Calculated properties

COOH adsorbed on Ru(0001) precovered with 2.0 CH2CHCHCH2 per nm² (1.02 nm² cell) was studied in rev-vdW-DF2 (remark: this method missed its lab check on clean surfaces), where its formation energy referenced to gas-phase H2O, CH4 and H2 equals 0.84 eV and its ΔΔE_ads vs. clean surface (positive = weaker binding) equals -0.18 eV.

the Pd monomer at an A step (square microfacet) on Ni(111) was studied in RPBE, where its d_NN(Ni) at the step foot equals 2.55 Å, its AIM atomic charge at the step's foot equals -0.22 e and its absolute Hirshfeld spin moment at the foot of the step equals 0.24 Bohr magnetons.

Within ωB97X-D3(BJ), the gas-phase ligand exchange NbH3Cp2 + Zn(C2H5)2 → NbH2(C2H5)Cp2 + ZnH(C2H5) is found to have a length of the newly formed Nb–C bond in the first product of 2.29 Å, a Mayer bond order of the new Nb-C bond in the first product of 0.97, a partial atomic charge (Hirshfeld) on Nb in product 1 of 0.48 e, an interatomic distance R(Zn-H) of the newly created bond in the second product of 1.54 Å, a Mayer bond index for the Zn-H bond formed in the second product of 0.94 and a net charge on Zn in the second product from Hirshfeld population analysis of 0.41 e.

The band of the bend of CH bonded to two C (mixed with the bend of CH bonded to two C and Hf; the 7th highest in wavenumber of 7 such; one mode per cell) at the reacting site after the step O-H* + Hf(MeCp)2Me(OMe) → O-Hf(MeCp)2(OMe)* + CH4 on surface-hydroxylated α-Al2O3(0001) with bridge-bonded OH at an areal density of 15.3 nm⁻² (1.4 nm² surface cell) was studied in r²SCAN+rVV10 (remark: such values missed their lab check in r2SCAN+rVV10; the product may have lower forms), where its harmonic vibrational wavenumber ν̃ equals 753 cm^-1.

Within LAK on r²SCAN geometries, an O atom (bonded to 3 Ga; 3.45 Å from the defect) at an O vacancy (charge 0; the missing O was bonded to 3 In and 1 Ga; nearest metals Ga at 1.8 Å, In at 2.0 Å, In at 2.0 Å, In at 2.8 Å and In at 3.6 Å) in amorphous oxide of In and Ga in the atomic ratio 1:2 (remark: such values missed their lab check; a learned potential made the glass) is found to have a ¹⁷O quadrupole coupling constant (C_Q) of 4.43 MHz.

the gas-phase protolysis Co(EtCp)2 + HCl → Co(EtCp)Cl + EtCpH (EtCpH: 1-ethylcyclopentadiene) was studied in r²SCAN-D4//ωB97X-D3(BJ) (remark: the same calculation in ωB97M-V missed its lab check on activation energies; part of the path wasn't followed, so the barrier may be higher), where its activation enthalpy ΔH‡ at 298 K (quartet pathway, relative to isolated reactants) equals 80.2 kJ mol⁻¹.

A surface Co atom (bonded to 9 Co, and to O of the adsorbate; 0.2 Å above the adsorbate-free surface's top heavy atom) beside intact adsorbed BuOH on pristine cobalt (0001) substrate (surface concentration Γ = 1.19 nm⁻²) was studied in RPBE ΔSCF on r²SCAN+rVV10 geometries (remark: its lab check passed, but had no case like this; about the mean of a spin-split line), where its ΔBE(Co 2p3/2) vs. the substrate peak equals -0.15 eV.

Ge–Ge bond cleavage in GeH(GeH3)(OH)-GeH3 (Ge cluster model) by H2O, assisted by H3PO4, in aqueous solution (microsolvated by 3 extra waters, 1 mol/L etchant, direct reaction without forming an adduct, not the most favorable path found) was studied in ωB97M-V/SMD//B3LYP-D4 (remark: this method missed its lab check; the vibrations don't confirm a saddle; ωB97M-V's barriers for Ge and SiGe are far above those from measured etch rates), where its maximum Gibbs energy rise from the reactants or any minimum to a later transition state at 25 °C equals 153.2 kJ mol⁻¹.

a substrate-free Hf0.5Zr0.5O2 film 6 cation layers thick, cut parallel to the (101) plane of the tetragonal P42/nmc crystal (indexed on a 3.6 × 3.6 × 5.2 Å cell, Hf and Zr in alternate planes, with 2 H2O taken up on each face, doped with 2 N for O and 1 O vacancy per 45 Å² cell, dopants in the outermost cation layer at the face with the higher vacuum level before doping) was studied in r²SCAN on r²SCAN+rVV10 geometries (remark: not checked against measurements; sensitive to the arrangement of H), where its Δ(ΔE_vac) on doping (higher minus lower vacuum-level face of the undoped film) equals -0.65 eV.

The reaction Zr-O + NH3 → Zr-NH2 + H-O of one molecule with one Zr-O bond in ZrSiO4 in non-crystalline form (single representative site, r(Zr–O) = 2.19 Å, 7 O on the attacked Zr, 1 Si + 2 Zr on the leaving O, angles to the bond 102°/105°) was studied in transition-state theory on r²SCAN+rVV10 (remark: not checked against measurements; a learned potential made the glass; other bonds change too; may be several orders of magnitude too high; the search is unsure in glasses with a metal; leaves out any barrier to the bond's final parting; includes a lasting rearrangement of the glass; no tunnelling or back reaction), where its log10 of the reaction rate per bond in s⁻¹ at 25 °C, in equilibrium with the gas at 1 bar equals -26.2.

Within transition-state theory on rev-vdW-DF2 with r²SCAN+rVV10's prefactor, a single Si adatom on bare TiC(100) (remark: the same calculation in r2SCAN+rVV10 missed its lab check on barriers) is found to have a Γ_hop per path in the easiest direction at 25 °C of 1.7e+08 s⁻¹, a Γ_hop per path in the easiest direction at 100 °C of 1.2e+09 s⁻¹, a Γ_hop per path in the easiest direction at 250 °C of 1e+10 s⁻¹ and a Γ_hop per path in the easiest direction at 400 °C of 3.4e+10 s⁻¹.

Si-Ge bond breaking by acid hydrolysis (H3O⁺, aqueous) in the Si(GeH3)2(OH)-GeH3 cluster model of SiGe (adduct-free direct pathway, 1 M etchant, 3 added explicit waters) was studied in ωB97M-V/SMD//B3LYP-D4 (remark: this method missed its lab check; probably too high, as the hydronium must stay beside the bond), where its reactant-complex free energy at 25 °C, referenced to the free reactants equals 31.1 kJ mol⁻¹, its ΔG_TS1 vs. isolated reactants (Si-O forms, Si-Ge breaks, H transfer, 25 °C) equals 138.9 kJ mol⁻¹, its relative free energy of the post-cleavage intermediate carrying a new group on its center (25 °C, sum of isolated reactants set to zero) equals 121.6 kJ mol⁻¹, its ΔG‡ of TS2 (3 H transfers) measured from the separated reactants at 25 °C equals 125.2 kJ mol⁻¹ and its Gibbs free energy of the product complex relative to the separated reactants at 25 °C equals -35.9 kJ mol⁻¹.

An O atom (neighbours Zn at 1.95 Å (which has 4 O), Ga at 2.02 Å (4 O), Zn at 2.05 Å (4 O), Zn at 2.12 Å (4 O); 3.97 Å from the defect) at an O vacancy (charge +2; the missing O was bonded to 3 Ga; nearest metals Ga at 2.5 Å, Ga at 3.3 Å, Zn at 3.3 Å, Zn at 3.4 Å and Ga at 3.5 Å) in amorphous oxide of Ga and Zn in the atomic ratio 2:1 was studied in HSE06 ΔSCF on r²SCAN geometries (remark: not checked against measurements; a learned potential made the glass; includes a lasting rearrangement of the glass; without the cell's charged background, about 0.2 eV higher per unit of positive charge), where its O 1s binding energy relative to the average for oxygen in the defect-free film equals 0.15 eV.

Within HSE06 on r²SCAN geometries, an additional iridium atom in the amorphous Sc2O3 matrix (charge state +1, E_F at midgap, averaged over the lowest-energy site of each cell) (remark: not checked against measurements; a learned potential made the glass) is found to have a solution energy referenced to the isolated Ir atom of -3.93 eV.

A defect pair of antisite N on the B sublattice and antisite B on the N sublattice in h-boron nitride [P63/mmc] (at the measured lattice, charge -1, spin 1/2, about C1 symmetry, nucleus: B with 3 N at 1.38 to 1.45 Å, 2.49 Å from the atom with the most spin) was studied in r²SCAN on HSE06 geometries (remark: this charge is never the stable one; in a test radical the isotropic part was over 25% off the all-electron value), where its a_iso(¹¹B) equals 4.66 MHz and its ¹¹B anisotropic hyperfine constant b (A∥ = a + 2b) equals 2.55 MHz.

Fe at the N position in molybdenum mononitride [Pnma] (Δμ_i ≤ 0 and vacancy E_f ≥ 0 as the only bounds on the rich limits, no limits from other compounds) was studied in PBEsol on r²SCAN geometries (remark: not checked against measurements; the perfect host can distort, which makes this less sure), where its solution energy of Fe under Mo-rich conditions, relative to bulk Fe equals 3.75 eV and its solution energy of Fe under N-rich conditions, relative to bulk Fe equals 4.82 eV.

A defect pair of B at the Si position and B at the Si position in sinoite (disilicon dinitride oxide) (charge -1, spin 1/2, about C1 symmetry, nucleus: Si with 1 O at 1.62 Å and 3 N at 1.71 to 1.79 Å, 1.79 Å from the atom with the most spin) was studied in PBEsol on HSE06 geometries (remark: the isotropic part lacks core polarization), where its ²⁹Si isotropic hyperfine coupling constant equals 26.2 MHz and its anisotropic part b of the silicon-29 hyperfine interaction (where A∥ = a + 2b) equals -0.52 MHz.

the reaction Mo(CH3C(CH2)(CH3)N)((CH3)3CN)(N(CH3)2)2* → Mo((CH3)3CN)(N(CH3)2)2* + CH3C(CH2)(CH3)N* on Si-terminated Mo5Si3(110) was studied in harmonic transition-state theory on rev-vdW-DF2 (remark: this method missed its lab check on barriers), where its log10 of the forward rate constant in s⁻¹ at 200 °C equals 2.6, its log10 of the forward rate constant in s⁻¹ at 300 °C equals 4.9, its log10 of the forward rate constant in s⁻¹ at 400 °C equals 6.5 and its log10 of the reverse rate constant in s⁻¹ at 300 °C, per site at unit coverages equals -6.9.

Within ωB97M-V//ωB97X-D3(BJ), the gas-phase ion-pair formation e⁻ + TeMe(NHtBu) → Te(NHtBu)⁺ + CH3⁻ + e⁻ (remark: not checked against measurements; a ground state's spin is unsure; spin-contaminated) is found to have a minimum energy thermochemically required for the reaction at 0 K of 9.61 eV.

Within rev-vdW-DF2, the band of the O-H stretch of weakly hydrogen-bonded OH bonded to Si (one mode per cell) at the reacting site before the step O-SiMe3* + ZrCp(NMe2)3 → O-Zr(C5H5)(NMe2)2* + SiMe3(NMe2) (earlier: SiMe3(NMe2) binds at O-H and loses NMe2 as HNMe2) on hydroxylated α-cristobalite SiO2(101) (single silanols, 4.9 OH/nm²) (1.6 nm² surface cell) is found to have a d_avg of the bonds involved in the stretching mode of 0.981 Å.

Within LAK with a full core hole on r²SCAN geometries, an O atom (neighbours Zn at 1.90 Å (which has 5 O), In at 2.09 Å (5 O), In at 2.13 Å (6 O), In at 2.25 Å (6 O)) in amorphous oxide of In and Zn in the atomic ratio 2:1 (quenched sample no. 6, free of defects, convolved with a 1 eV broadening function, energies calibrated on the observed peak of ZnO) (remark: such values missed their lab check; a learned potential made the glass) is found to have an O K-edge absorption threshold (taken at a cross-section of 0.25 Mb) of 531.92 eV, an O K-edge XAS centroid (528–548 eV) of 538.55 eV, an O K-edge XAS peak position (1st of 2 peaks) of 533.5 eV and an O K-edge absorption peak energy (2nd of 2 peaks) of 538.3 eV.

Within r²SCAN+rVV10, carbon-doped polar orthorhombic HfO2 (space group Pca2_1), C on 1.56% of anion sites, compensating V_O on 1.56% of O sites (fully relaxed (zero stress), Hf32CO62 supercell, single ferroelectric domain, Voigt axes 1 ∥ long lattice vector and 3 ∥ P counted from fluorite) is found to have a piezoelectric tensor component e33 at fixed internal coordinates of 0.58 C/m2, an e33 − e33^(0), with e33^(0) the clamped-ion term of -1.67 C/m2 and a clamped-ion elastic modulus C33 of 464 GPa.

Interstitial Ar in diamond cubic Si [Fd-3m] (neutral) was studied in HSE06 (partly with r²SCAN force constants) + T-matrix (remark: not checked against measurements), where its lowest-lying phonon scattering resonance frequency, phase-shift derived, sharp or broad equals 7.6 THz.

Within rev-vdW-DF2//r²SCAN+rVV10, the reaction MgCp2 → Mg(C5H5)* + C5H5* (dissociative adsorption) on TiN(100) surface, no adsorbates or surface termination groups (1.16 nm² supercell) (remark: not checked against measurements; a structure isn't fully relaxed) is found to have a reaction energy from separated reactants to product of -0.79 eV.

A defect pair of a missing O atom and N at the O position in cubic yttrium(III) oxide [Ia-3] (charge 0, spin 1/2, about C1 symmetry, nucleus: O with 4 Y at 2.18 to 2.35 Å, 6.21 Å from the atom with the most spin) was studied in HSE, where its spin-up minus spin-down p occupation in the atom's PAW sphere equals 0.006 electrons.

Mo at the Ga position in monoclinic gallia (charge +2, spin 1/2, on the Ga site with 6 O at a mean 2.00 Å, about Cs symmetry, nucleus: Ga with 4 O at 1.81 to 1.89 Å, 3.37 Å from the atom with the most spin, mean of 2 alike) was studied in PBEsol on HSE06 geometries, where its C_Q(⁶⁹Ga) equals 25.4 MHz and its Voronoi spin population of the atom equals 0.009 electrons.

Within RPBE ΔSCF on r²SCAN+rVV10 geometries, a surface Si atom (bonded to 4 Ni and Si, and to N of the adsorbate; level with the adsorbate-free surface's top heavy atom) beside intact adsorbed tBuNH2 on bare NiSi(010), in the setting Pnma, whose b is the shortest axis (coverage 0.89 per nm²) (remark: its lab check passed, but had no case like this; the thin slab distorts; the surface is metastable, as it has a lower form) is found to have a Si 2p3/2 core-level binding energy relative to E_F (calibrated against one experimental peak) of 99.91 eV and a ΔBE(Si 2p3/2) vs. the substrate peak of 0.23 eV.

Within r²SCAN+rVV10, one N atom on free-standing graphene with a divacancy rebuilt as three pentagons and three heptagons (remark: barely checked against measurements) is found to have an E_b (most stable site, vs. free atom, positive when bound) of 3.72 eV, an E(adsorbed) − E(sheet) − ½E(N2), deepest site of 1.05 eV and a lowest-energy-site energy relative to adsorption on the pristine layer of -3.27 eV.

W at the Si position in dinickel silicide [Pnma] was studied in RPBE on r²SCAN geometries (remark: not checked against measurements), where its defect formation energy of dissolved W, chemical potentials fixed by bulk W and bulk Si equals 2.75 eV.

Rh on Ga's site in InGaZnO4 [P2/m] (Ga and Zn ordered in rows, charge -1, spin 1/2, about Cs symmetry, nucleus: Ga with 5 O at 1.92 to 1.98 Å, 3.1 Å from the atom with the most spin) was studied in DD-PBE0 on HSE06 geometries, where its C_Q(⁶⁹Ga) equals -13.0 MHz and its Voronoi spin population of the atom equals 0.000 electrons.

the gas-phase ion-pair formation e⁻ + InMe2(NC4H8) → InMe2⁻ + NC4H8⁺ (rearranged) + e⁻ (ligand: pyrrolidino) was studied in CCSD(T)//ωB97X-D3(BJ) (remark: not checked against measurements), where its minimum energy thermochemically required for the reaction at 0 K equals 6.68 eV.

Within LAK on r²SCAN geometries, an O atom (bonded to 1 In and 3 Zn; 2.88 Å from the defect) at interstitial H (charge -1; as H on metal; nearest metals Zn at 1.6 Å, In at 1.9 Å, Zn at 2.7 Å, Zn at 3.0 Å and Zn at 3.1 Å) in amorphous oxide of In and Zn in the atomic ratio 1:3 (remark: such values missed their lab check; a learned potential made the glass; usually not the lowest form at this charge) is found to have a ¹⁷O quadrupole coupling constant (C_Q) of 2.08 MHz.